DFT results

With PBEsol on r²SCAN geometries, we obtain for interstitial N (0.3 Å outside the electrode's outer plane; nearest its centre are N at 0.0 Å, Ti at 2.0 Å and Ti at 2.1 Å) in a stack of a-HfO$_{2}$ between two Ti$_{3}$AlC(001) contacts (remark: atoms' shifts narrowly missed their lab check; one small model of the interface; the stack's own moments are left out) an initial-state Ti 2p binding-energy shift caused by the defect (one atom 3.7 Å from the defect's centre) of -0.05 eV and an initial-state Ti 2p binding-energy shift caused by the defect (mean over 3 atoms 3.8 Å from the defect's centre) of -0.05 eV.